First-principles data

crystal & method & remark & result \\
\hline
SrTiO$_{3}$ (100)/AlInP$_{2}$ (100) [zincblende (110)], lattice match 3 & r2SCAN+rVV10 & - & work of separation 1.04 J/m²; shortest distance across 1.77 Å; interface dipole -3.53 eV \\
Co$_{2}$FeAl (111)/RbTmO$_{2}$ (0001) & r2SCAN+rVV10 & this method failed a lab check: work of separation & work of separation 0.385 J/m² \\
Sb (0001)/Te (10-10) & r2SCAN+rVV10 & this method failed a lab check: work of separation & work of separation 0.274 J/m² \\
LuPd (110)/Si$_{3}$Ge (112) [diamond structure (110)] & r2SCAN+rVV10 & this method failed a lab check: work of separation & work of separation 2.56 J/m² \\
NiAl (110)/SnO$_{2}$ (100) & r2SCAN+rVV10 & this method failed a lab check: work of separation & work of separation 2.16 J/m² \\
TiW (110) [bcc (110)]/cubic ZnS (110) & r2SCAN+rVV10 & this method failed a lab check: work of separation & work of separation 2.52 J/m² \\
FeAs$_{2}$ (010)/SnO$_{2}$ (100) & r2SCAN+rVV10 & - & work of separation 1.19 J/m²; shortest distance across 1.77 Å; interface dipole -1.14 eV \\
Fm-3m Cu(111) on Pm-3m HoTl(111) & r2SCAN+rVV10 & - & work of separation 2.32 J/m²; shortest distance across 2.61 Å; contact potential 0.732 eV \\
LiF (100)/cubic CdS (110) & r2SCAN+rVV10 & - & work of separation 0.252 J/m²; shortest distance across 2.46 Å; interface dipole -0.906 eV \\
Imm2 SrSi6N8(100) on R-3c Ga2O3(10-11) & r2SCAN+rVV10 & - & work of separation 2.82 J/m²; shortest distance across 1.67 Å; interface dipole 0.765 eV \\
CaSe (100)/AlInP$_{2}$ (100) [zincblende (110)], lattice match 2 & r2SCAN+rVV10 & - & work of separation 0.662 J/m²; shortest distance across 2.58 Å; interface dipole -1.58 eV \\
CsBr (110)/RbLuSe$_{2}$ (10-14) & r2SCAN+rVV10 & - & work of separation 0.357 J/m²; shortest distance across 3.04 Å; interface dipole -0.538 eV \\
Fm-3m SrCl2(111) on Fm-3m Mg2Sn(111) & r2SCAN+rVV10 & - & work of separation 0.543 J/m²; shortest distance across 2.50 Å; interface dipole -0.432 eV \\
Os (0001)/Mo$_{5}$Si$_{3}$ (110) & r2SCAN+rVV10 & - & work of separation 5.52 J/m²; shortest distance across 2.52 Å; contact potential 0.837 eV \\
SrO (100)/KF (100) & r2SCAN+rVV10 & - & work of separation 0.925 J/m²; shortest distance across 2.59 Å; interface dipole 0.852 eV \\
Fm-3m LiBr(100) on Pna21 CdP2(100) & r2SCAN+rVV10 & - & work of separation 0.360 J/m²; shortest distance across 2.67 Å; interface dipole -0.0264 eV \\
rhombohedral Al$_{2}$O$_{3}$ (01-12)/ScTaO$_{4}$ (010) & r2SCAN+rVV10 & - & work of separation 2.40 J/m²; shortest distance across 1.88 Å; interface dipole 0.706 eV \\
Lu$_{2}$Ti$_{2}$O$_{7}$ (110)/Lu$_{2}$Sn$_{2}$O$_{7}$ (110) & r2SCAN+rVV10 & - & work of separation 2.96 J/m²; shortest distance across 1.93 Å; interface dipole -0.128 eV \\
hexagonal GaN (11-20)/NaNO$_{3}$ (10-11) & r2SCAN+rVV10 & - & work of separation 0.561 J/m²; shortest distance across 2.04 Å; interface dipole 1.18 eV \\
Ba$_{4}$Ta$_{2}$O$_{9}$ (0001)/CaMg$_{2}$N$_{2}$ (0001) & r2SCAN+rVV10 & - & work of separation 0.715 J/m²; shortest distance across 1.99 Å; interface dipole -2.67 eV \\
CaTe (100)/SiC (110) (F-43m) & r2SCAN+rVV10 & - & work of separation 1.34 J/m²; shortest distance across 2.50 Å; interface dipole -1.43 eV \\
Ir$_{3}$Si (101)/TiSi$_{2}$ (001) (Fddd) & r2SCAN+rVV10 & - & work of separation 5.02 J/m²; shortest distance across 2.31 Å; contact potential 1.48 eV \\
MgCl$_{2}$ (0001)/hexagonal BN (0001) & r2SCAN+rVV10 & - & work of separation 0.244 J/m²; shortest distance across 3.39 Å; interface dipole 0.0960 eV \\
MgO (100)/CuCl (110) & r2SCAN+rVV10 & - & work of separation 0.247 J/m²; shortest distance across 2.86 Å; interface dipole 0.0443 eV \\
LiOH (001)/TiO$_{2}$ (112) (I4$_{1}$/amd) & r2SCAN+rVV10 & - & work of separation 0.197 J/m²; shortest distance across 1.99 Å; interface dipole -0.467 eV \\
Ba$_{2}$ZrS$_{4}$ (110)/Bi$_{2}$O$_{2}$Se (112) & r2SCAN+rVV10 & - & work of separation 0.548 J/m²; shortest distance across 2.63 Å; interface dipole 0.935 eV \\
K$_{2}$S (110)/RbHoSe$_{2}$ (10-14) & r2SCAN+rVV10 & - & work of separation 0.429 J/m²; shortest distance across 2.76 Å; interface dipole -1.10 eV \\
Al (100)/YbSi$_{2}$ (11-21), lattice match 2 & r2SCAN+rVV10 & - & work of separation 1.58 J/m²; shortest distance across 2.48 Å \\
La$_{2}$Hf$_{2}$O$_{7}$ (110)/rhombohedral LaAlO$_{3}$ (10-14) & r2SCAN+rVV10 & - & work of separation 1.04 J/m²; shortest distance across 2.04 Å; interface dipole -0.673 eV \\
PdTe (10-10)/BaZrO$_{3}$ (110) & r2SCAN+rVV10 & this method failed a lab check: work of separation & work of separation 0.606 J/m² \\
CaZrO$_{3}$ (100)/Sc$_{2}$Se$_{3}$ (001) & r2SCAN+rVV10 & - & work of separation 1.34 J/m²; shortest distance across 1.92 Å; interface dipole -0.274 eV \\
Fm-3m Al(111) on P42/mnm ZnF2(101) & r2SCAN+rVV10 & this method failed a lab check: work of separation & work of separation 1.03 J/m² \\